crystal  theory  remark  relative energy of substitutional H, referenced to the most stable H state there [eV]  interstitial hydrogen energy relative to the most stable hydrogen state there [eV]
H diffusion in the Mo bulk  RPBE+D4  the same calculation in r2SCAN missed its lab check  2.29  0.00